First-principles data

We ran DFT (r2SCAN) on WFeGe (F-43m) and found that its shear elastic modulus is 119 GPa and its Young's modulus is 305 GPa.
We ran DFT (r2SCAN) on orthorhombic SmMn<sub>3</sub>Sb<sub>3</sub> (Cmcm) (remark: 4f levels left out) and found that its calculated band gap is 0.15 eV.
When orthorhombic Ba<sub>2</sub>Bi<sub>3</sub> (Immm) is calculated with DFT (PBEsol), the mean linear thermal expansion coefficient at 300 K (full QHA, PBEsol) is 20.9 ×10⁻⁶ K⁻¹, the magnitude ratio of negative to positive mode contributions to the CTE at 300 K (PBEsol) is 0.0 % and the isentropic temperature-pressure coefficient (PBEsol, 300 K) is 14.9 K/GPa.
We ran a symmetry test for piezoelectricity on rhombohedral Ba<sub>2</sub>Sr<sub>2</sub>Ti<sub>3</sub>GeO<sub>12</sub> (R-3m) and found that its absolute value of the piezoelectric charge constant d<sub>33</sub> along the c axis is 0.0 pC/N, its maximum thickness-extensional electromechanical coupling k_t² is 0.0 %, its largest d<sub>33</sub> over all crystal orientations is 0.0 pC/N, its maximum longitudinal piezoelectric constant e<sub>33</sub> is 0.00 C/m2, its maximum e<sub>31</sub>,f is 0.00 C/m2 and its g<sub>33</sub>,max is 0 mV m/N.
When YbCu4Cd (F-43m) is calculated with anisotropic Eliashberg theory in PBEsol, the superconducting transition temperature from anisotropic Eliashberg theory is 0.0 K.
We ran r2SCAN+rVV10 on Hf2Ge2Te5Se (P3m1) and found that its density is 6.95 g cm⁻³, its energy above the lowest-energy combination of other phases is 8 meV per atom, its cohesive energy E<sub>c</sub> is 4.36 eV per atom and its electronic density of states at the Fermi level N(E<sub>F</sub>) is 0.16 per eV per atom.
We ran r2SCAN+rVV10, from the Fermi surface on BaIr (P63/mmc) and found that its average unscreened plasma frequency is 5.00 eV.
When orthorhombic TeCl<sub>2</sub> (Pnn2) is calculated with r2SCAN+D4, the formation enthalpy is -0.46 eV per atom.